First-principles data

We ran PET-OMAD-S (machine-learned potential) on Al3Sn (space group P63/mmc) and found that its elastic constant C44 is 4.88 GPa, its Poisson's ratio (Hill average) is 0.440, its longitudinal speed of sound in a polycrystal is 4.114 km/s, its transverse speed of sound in a polycrystal is 1.344 km/s and its elastic Debye temperature is 170.9 K.

We ran MACE-MPA-0 (machine-learned potential) on CoPtNi$_{6}$ (space group P4/mmm) and found that its elastic constant C44 is 130.7 GPa.

We ran SevenNet-l3i5 (machine-learned potential) on In4P2AsBi (space group R3m) and found that its elastic constant C44 is 17.27 GPa, its Poisson's ratio (Hill average) is 0.303, its longitudinal speed of sound in a polycrystal is 3.540 km/s, its transverse speed of sound in a polycrystal is 1.882 km/s and its elastic Debye temperature is 200.5 K.

We ran MACE-MPA-0 (machine-learned potential) on ordered InP$_{0.5}$As$_{0.5}$ (space group P3m1) and found that its elastic constant C44 is 22.46 GPa, its Poisson's ratio (Hill average) is 0.314, its Vickers hardness (empirical estimate) is 3.759 GPa, its longitudinal speed of sound in a polycrystal is 4.303 km/s, its transverse speed of sound in a polycrystal is 2.240 km/s and its elastic Debye temperature is 245.5 K.

When CdTe (cubic, F-43m) is measured, the Debye temperature is 160 K. When CdTe (zincblende, F-43m) is measured, the Poisson's ratio is 0.41, the longitudinal speed of sound is 3.4 km/s (300 K) and the transverse speed of sound is 1.7 km/s (300 K). We ran bond-order (force field) on wurtzite cadmium telluride (space group P6$_{3}$mc) and found that its elastic constant C44 is 14.11 GPa, its Poisson's ratio (Hill average) is 0.313, its longitudinal speed of sound in a polycrystal is 3.151 km/s, its transverse speed of sound in a polycrystal is 1.644 km/s and its elastic Debye temperature is 168.8 K.

We ran PET-MAD-S 1.6+D3(BJ) (machine-learned potential) on BAl$_{2}$NP$_{2}$ (space group P3m1) and found that its elastic constant C44 is 58.65 GPa, its Poisson's ratio (Hill average) is 0.247, its Vickers hardness (empirical estimate) is 11.12 GPa, its longitudinal speed of sound in a polycrystal is 8.844 km/s, its transverse speed of sound in a polycrystal is 5.125 km/s and its elastic Debye temperature is 704.4 K.

We ran MACE-MPA-0 (machine-learned potential) on CoPtCu6 (space group P-6m2) and found that its elastic constant C44 is 44.02 GPa.

When SnLa$_{2}$TiO$_{6}$ (space group R$\bar{3}$) is calculated with MACE-MPA-0 (machine-learned potential), the elastic constant C44 is 16.17 GPa, the Poisson's ratio (Hill average) is 0.387, the longitudinal speed of sound in a polycrystal is 4.615 km/s, the transverse speed of sound in a polycrystal is 1.983 km/s and the elastic Debye temperature is 271.9 K.

When Ag$_{2}$CuSn$_{3}$ (space group P6$_{3}$/mmc) is calculated with MACE-MPA-0 (machine-learned potential), the elastic constant C44 is 20.68 GPa and the Poisson's ratio (Hill average) is 0.406.

When HgCd$_{3}$S$_{2}$Se$_{2}$ (space group P3m1) is calculated with DFT (PBEsol), the elastic constant C44 is 13.16 GPa, the Poisson's ratio (Hill average) is 0.371, the longitudinal speed of sound in a polycrystal is 3.614 km/s, the transverse speed of sound in a polycrystal is 1.637 km/s and the elastic Debye temperature is 183.9 K.

When SrTi$_{2}$B$_{2}$O$_{7}$ (space group R32) is calculated with MACE-MPA-0+D3(BJ) (machine-learned potential), the elastic constant C44 is 8.41 GPa, the Poisson's ratio (Hill average) is 0.418, the longitudinal speed of sound in a polycrystal is 5.772 km/s, the transverse speed of sound in a polycrystal is 2.170 km/s and the elastic Debye temperature is 292.1 K.

We ran EAM (force field) on Co$_{2}$CuAl$_{2}$ (space group R$\bar{3}$m) and found that its elastic constant C44 is 38.38 GPa, its Poisson's ratio (Hill average) is 0.318, its longitudinal speed of sound in a polycrystal is 4.847 km/s, its transverse speed of sound in a polycrystal is 2.503 km/s and its elastic Debye temperature is 352.6 K.